First-principles data

perovskite SrHfO₃ with 2 Er substituting for Hf and 1 O vacancy per 8 formula units (most stable configuration found, stress-free, Pm symmetry) was studied in r²SCAN+rVV10 (remark: not checked against measurements), where its maximum oxygen offset with respect to its site in the ideal structure equals 0.68 Å.

Within r²SCAN+rVV10, TiO₂ (anatase, 16 f.u.) with Ti partially replaced by 1 In and 1 P (most stable configuration found, stress-free, Pm symmetry) (remark: not checked against measurements) is found to have a maximum oxygen offset with respect to its site in the ideal structure of 0.62 Å.